{"compound": "GaSb/In0.1875Al0.8125As0.5Sb0.5, strained to GaSb (001)", "method": "HSE06 + SOC", "conduction-band offset (second layer minus the first layer) [eV]": 0.217, "valence-band offset (first layer minus the second layer) [eV]": 0.594, "theoretical E_g(first layer) [eV]": 0.589, "theoretical E_g(second layer) [eV]": 1.400}
{"compound": "CuZn(110)/Al-terminated LiAlO2(101) interface", "method": "r2SCAN+rVV10", "remark": "this method failed a lab check: a work of adhesion's change between two substrates", "ideal work of separation [J/m^2]": 1.20, "work of adhesion W_ad (at most 2γ_metal) [J/m^2]": 1.20, "angle of contact [deg]": 105}
{"compound": "C2/m TiO(20-1) on I-42m Cu2ZnGeS4(110)", "method": "r2SCAN+rVV10", "remark": "this method failed a lab check: work of separation", "ideal work of separation [J/m^2]": 1.99}
{"compound": "P6/mmm La10Si8O3(10-10) on Pmmn Cu3Ge(100)", "method": "r2SCAN+rVV10", "ideal work of separation [J/m^2]": 1.97, "closest atomic contact across the interface [angstrom]": 2.40, "V_CPD [eV]": -1.85}
{"compound": "Si channel with an In2Ti2O7 dielectric", "method": "dielectric-dependent PBE0", "remark": "a learned potential made the glass; this method failed its lab check", "theoretical energy gap of the insulator [eV]": 4.401}
{"compound": "AlInAs2(100) [zincblende (110)]/tetragonal ZrO2(100)", "method": "r2SCAN+rVV10 with HSE06 band edges", "valence-band offset (film minus the substrate) [eV]": 3.96, "conduction-band offset (film minus the substrate) [eV]": -0.33}
{"compound": "In0.1875Al0.625Ga0.1875N/Al0.5625Ga0.4375N on GaN(0001)", "method": "HSE06 + SOC", "conduction-band offset (second layer minus the first layer) [eV]": 0.496, "theoretical E_g(first layer) [eV]": 3.664, "theoretical E_g(second layer) [eV]": 4.217}
{"compound": "BaZnOS(010)/CaZnF4(101)", "method": "r2SCAN+rVV10 with HSE06 band edges", "valence-band offset (film minus the substrate) [eV]": 4.19, "conduction-band offset (film minus the substrate) [eV]": -0.26}
{"compound": "W(111)/single-layer MoSi2N4 junction", "method": "r2SCAN+rVV10 with HSE06 band edges", "remark": "this method failed a lab check: a barrier's change between two contacts, against spectra", "n-type Schottky barrier [eV]": 0.041, "p-type Schottky barrier [eV]": 2.336}
{"compound": "4H-SiC channel with a LaN0.27O1.09 dielectric", "method": "r2SCAN with hybrid band edges", "remark": "a learned potential made the glass; this method failed a lab check: barrier for electrons", "conduction-band offset (insulator minus the semiconductor) [eV]": -0.529}
{"compound": "P-3m1 Rb2PtC2(10-10) on P63mc ZnO(11-20)", "method": "r2SCAN+rVV10", "ideal work of separation [J/m^2]": 0.71, "closest atomic contact across the interface [angstrom]": 2.63, "interface dipole (ID) [eV]": -2.90}
{"compound": "Al0.9375In0.0625As/Ga0.6875Al0.3125As, strained to GaAs (110)", "method": "HSE06 + SOC", "conduction-band offset (second layer minus the first layer) [eV]": 0.138, "valence-band offset (first layer minus the second layer) [eV]": -0.316, "theoretical E_g(first layer) [eV]": 1.897, "theoretical E_g(second layer) [eV]": 1.719}